Formula & Space group & Functional & Remark & Formation energy [eV/atom] \\
\hline
Ru3CoRh2Al6 & Cmmm & r²SCAN & - & -0.85 \\
Li2PbMnCl6 & R-3 & HSE & - & -1.62 \\
monoclinic W₂Re₃Ta₂ & Cm & PET-OMAD-S (machine-learned potential) & - & -0.10 \\
TaRu5Si4 & P4/mmm & PET-OMAD-S (machine-learned potential) & - & -0.67 \\
Ba2InSe4 & P21/m & GGA-PBEsol & - & -1.36 \\
tetragonal Pd₂YSi₂ & I4/mmm & r²SCAN & - & -0.99 \\
triclinic CoLaN₃ & P-1 & HSE & doubtful & -0.43 \\
HfPt2Si2 & I4/mmm & HSE & doubtful: it includes the strain energy of another functional's geometry & -0.86 \\
Zr6FeGaSn & P-6 & r²SCAN & - & -0.37 \\
hexagonal Pd₂La₂SiAs & P-6m2 & GGA-PBEsol & - & -1.09 \\
orthorhombic Al₈Pt₂Rh₅Ir & Fmmm & r²SCAN & - & -1.10 \\
hexagonal Pd₆Y₂Sb₃ & P-62m & r²SCAN-L & doubtful: it includes the strain energy of another functional's geometry & -0.65 \\